Calculated properties

Calculations on a Ti–N defect pair (Ti(Hf)–N(O)) in orthorhombic Hf1 O2 (Pca21) (charge 0, spin 1/2, on the O site with 3 Hf at a mean 2.10 Å, about C1 symmetry, nucleus: Ti with 1 N at 1.94 Å and 6 O at 2.03 to 2.28 Å, part of the defect, 1.94 Å from the atom with the most spin) with r²SCAN on HSE06 geometries (remark: not checked against measurements; this charge is never the stable one; the electron may be partly the host's own; the sign means little, as η is near 1) yield an e²qQ/h of ⁴⁷Ti of 31.3 MHz.